First-principles data

| Crystal | Space group | Case | Functional | Remark | S self-force constant along the softest principal axis [eV/Å²] | S self-force constant in the principal direction of intermediate stiffness [eV/Å²] | Maximum principal value of the onsite force-constant tensor Φii of the sulfur atom [eV/Å²] |
|---|---|---|---|---|---|---|---|
| alpha-gallia | R-3c | S on the O site, charge state q = 0 | HSE06 | - | 11.2 | 22.3 | 29.6 |
| Si (elemental silicon) | - | substitutional S atom, charge state q = 0 | GGA-PBEsol | rough, as its electronic state depends on the k-points; the force constants are rough; sensitive to a small gap between the defect's levels | 4.3 | 4.3 | 6.8 |